Computed values

Q: What does r²SCAN give for Cs2TcOF5 (space group I4mm)?
A: The electron band mass is 8.40 mₑ.

Task: estimate the r²SCAN result for TaTiScO6 (space group P42nm).
Answer: EFG tensor eigenvalue V_zz for Sc 2.22 ×10²¹ V/m², η_Q(Sc) 0.05, absolute value of the nuclear quadrupole coupling constant of scandium 11.8 MHz, max. NQR freq. (Sc) 2.53 MHz, EFG tensor eigenvalue V_zz for Ti -1.84 ×10²¹ V/m² and η_Q(Ti) 0.00

Task: estimate the r²SCAN result for In2Zn9Ba3 (space group Immm).
Answer: ρλ along the worst axis 33.3 ×10⁻¹⁶ Ω m²

Q: What does r2SCAN+rVV10 give for Sn2BiRbCl8 (space group P-1)?
A: The hull distance is 57 meV per atom, the E_coh is 3.11 eV per atom, the density is 3.62 g/cc and the formation enthalpy with spin-orbit coupling is -1.336 eV per atom.